DFT results

Compound	Space group	Case	Functional	Remark	Result
GaN	P6_3mc	Sb_N at the (0001) extrinsic stacking fault, q = 0	DFT (r2SCAN)	-	Q_Bader(Sb), site nearest the fault plane -0.67 e; nearest-neighbor distance of Sb on the site nearest the fault plane 2.364 Å; Bader charge of Sb far from the fault -0.71 e; Sb nearest-neighbour distance far from the fault plane 2.37 Å; V_rel (far from the fault) 24.5 Å3
P42/nmc tetragonal ZrO2, Al on 18.8% of cation sites, compensating O vacancies on 4.69% of O sites	-	fully relaxed, single Zr26Al6O61 SQS	DFT (r2SCAN)	the same calculation in r2SCAN+rVV10 missed its lab check; the tetragonal cell is distorted, and is tetragonal only on average	mean static dielectric constant at fixed strain 25.7; smallest principal value of ε_r^S (static) 20.6; intermediate principal static dielectric constant (strain-clamped) 27.2; ε_max^S (static, largest principal value) 29.3
rearranged F-containing amorphous Al2O3 after replacement of 5.4 O/nm² with 2 F each	-	1.11 nm^2 surface supercell	HSE06//r2SCAN+rVV10	a rebuilt layer, which a real surface needn't reach; one patch of a glass that a learned potential made	HOMO level of the slab's upper half relative to vacuum -9.40 eV; CBM of the slab's upper half vs. vacuum -2.77 eV
Si0.5Ge0.5(100)(2×1) with one H per dimer atom, after H-to-Br exchange of 3.3 H/nm²	-	removal of one surface atom as GeBr4(g), 1.23 nm^2 surface supercell	HSE06//r2SCAN+rVV10	not checked against measurements; an upper bound; one random arrangement of the alloy	energy cost of removal at the easiest site found, with any ligands abstracted from the surface 7.16 eV
coherent epitaxial Pd film on Ag(110)	-	-	RPBE	the same calculation in r2SCAN+rVV10 missed its lab check on wetting; this method wrongly makes the bulk metal magnetic	formation energy per atom of monolayer 1 relative to the unstrained bulk metal (negative = wetting) 0.25 eV; formation energy per atom of monolayer 2 relative to the unstrained bulk metal 0.18 eV; formation energy per atom of monolayer 3 relative to the unstrained bulk metal 0.08 eV; formation energy of the first monolayer per unit area, from the bulk metal and the bare substrate 0.31 J/m2
AlN	F-43m	twin lamella three spacings thick on (111), both faces together, repeated every 53 Å	TASK on r2SCAN geometries	not checked against measurements	computed band gap of the unfaulted crystal 4.663 eV
amorphous InGaZnO_x (In/Ga/Zn molar ratio 3/1/2)	-	O atom (bonded to 3 In; 3.57 Å from the defect) at an O vacancy holding one H (charge -1; as H on metal; the missing O was bonded to 2 In and 1 Ga; nearest metals In at 2.0 Å, In at 2.3 Å, Ga at 2.4 Å, Ga at 3.0 Å and Zn at 3.5 Å)	DFT (r2SCAN)	not checked against measurements; a learned potential made the glass; metals trap two of the electrons, and in HSE06 such forms are almost never as stable as charge +1; without the cell's charged background, about 0.2 eV higher per unit of positive charge; with the core hole its sign may differ	O 1s binding energy shift in the initial-state approximation, relative to the O mean in the pristine film -0.39 eV; initial-state chemical shift of the O 1s XPS binding energy from the same atom's defect-free value 0.07 eV
solid W(C2HF6P)(CO)5 (C2HF6P has SMILES FC(F)(F)PC(F)(F)F)	-	molecular crystal, space group P-1, 2 formula units per primitive cell	r2SCAN-D4//rev-vdW-DF2	the same calculation in rev-vdW-DF2 missed its lab check on differences between like compounds; melting and decomposition are ignored; this method overstates metal-organics' vapor pressures, on average over tenfold; a very soft mode may overstate the entropy and pressure	decadic logarithm of the saturation pressure p_sat in Pa at -50 °C -1.6; decadic logarithm of the saturation pressure p_sat in Pa at 0 °C 2.0; decadic logarithm of the saturation pressure p_sat in Pa at 25 °C 3.3; decadic logarithm of the saturation pressure p_sat in Pa at 50 °C 4.5; temperature giving 1 Torr saturation vapor pressure over the solid 275 K
Si	-	Au in an interstitial position, spin-polarized, total moment 1 μB at charge state 0 and 0 μB at charge state -1, not the lowest-energy structure but a metastable one at charge state 0	DD-r2SCAN	one charge is never the lowest (negative U)	(0/-) level relative to the valence band maximum 0.71 eV; (0/-) level's depth below the conduction band minimum 0.44 eV
single Ru atom adsorbed on TiN(111) with a monolayer of NH in the positions the next N layer would occupy	-	-	RPBE	the same calculation in r2SCAN+rVV10 missed its lab check on barriers; the adatom is metastable, as it's lower once it enters or rearranges the surface; it may sink or react before it hops; it has partly or wholly broken a bond of the surface; an idealized termination	activation energy for adatom hopping along the easiest direction 1.391 eV
the gas-phase dissociative electron attachment e⁻ + Sn(SiH3)2 → Sn(SiH3)⁻ + SiH3	-	-	r2SCAN-D4//ωB97X-D3(BJ)	not checked against measurements	thermochemical reaction threshold ΔE(0 K) 0.37 eV
amorphous SiO2 with a surface OH density of 4.1 nm⁻²	-	etch step (*O)SiF3 + FNO(g) → *ONO + SiF4(g) (FNO breaking the last Si-O back bond; once the site has reacted with 2 HF), four-coordinate Si site, Si-F = 1.56/1.57/1.57 Å and Si-O = 1.60 Å in the initial state, 1.60 Å bond dissociates, 1.45 nm² periodic cell	HSE06-D3(BJ)//r2SCAN+rVV10	r2SCAN+rVV10 missed its lab check on barriers; a lower path may exist; one patch of a glass that a learned potential made; one site of one small amorphous model; the surface is metastable, as it has a lower form	E(TS) − E(adsorbed reactants) 0.43 eV; transition-state energy minus the sum of the isolated reactant energies 0.10 eV; reverse barrier from an intermediate 0.32 eV; overall activation barrier including desorption (largest uphill energy difference from any state to a later one) 0.43 eV